β-Si3N4, defect pair of a silicon-on-nitrogen antisite and a nitrogen monovacancy, charge -1, spin 1/2, on the N site with 3 Si at a mean 1.74 Å and the N site with 3 Si at a mean 1.74 Å, about C1 symmetry, nucleus: N with 3 Si at 1.73 to 1.74 Å, 6.03 Å from the atom with the most spin by HSE06 (remark: this charge is never the stable one) => principal ¹⁴N hyperfine value (smallest in size) 6.71 MHz, principal ¹⁴N hyperfine value (middle in size) 6.85 MHz, principal ¹⁴N hyperfine value (largest in size) 9.06 MHz, core-polarization part of the isotropic ¹⁴N hyperfine coupling -0.52 MHz